formula; symmetry; system; method; relative area of the {0001} form in the equilibrium morphology [%]
trigonal Mg2Nb2C; P-3m1; face: (0 0 1); r2SCAN; 49
Ti3Mo2Si3C; P63/mcm; face: (0 0 1); r2SCAN; 4